Simulation summary

Crystal	Case	Functional	Remark	S(products) − S(reactants) at 298 K and 1 bar [J/(mol K)]	ΔZPE_rxn [kJ/mol]
gas-phase Ir(hfac)(CO)2 + Si2H6 oxidative addition yielding Ir(SiH3)2(hfac)(CO)2	hfac: hexafluoroacetylacetonate	ωB97X-D3(BJ)	-	-160.1	4.7
gas-phase reaction Hf(MeCp)2(CH3)2 + cyclo[NHSiH2NHSiH2] → Hf(NHSiH2NHSiH2(cyclo[C(CH3)CHCHCHCH]))(MeCp)(CH3)2	second reactant: a molecular model of a silazane ring of two Si; surface modeled: silicon nitride	ωB97X-D3(BJ)	the new group bends back onto the metal, which a surface may not allow; a structure keeps a stray imaginary mode	-161.5	3.4